Compound & Case & Method & Remark & Thermodynamic transition level (+2/+1) with respect to the valence band maximum of orthorhombic HfO$_{2}$ [eV] & Thermodynamic transition level (+1/0) with respect to the valence band maximum of orthorhombic HfO$_{2}$ [eV] & Thermodynamic transition level (0/-2) with respect to the valence band maximum of orthorhombic HfO$_{2}$ [eV] \\
\hline
an O vacancy near the interface of orthorhombic HfO2(100) on amorphous SiO2 & 1.8 Å into the orthorhombic HfO2 from interface 2, at a site bonded to 3 Hf & HISS & one site in one model; not converged with the cell's size; the same calculation in HSE06 missed its lab check & 4.55 & 4.69 & 5.92 \\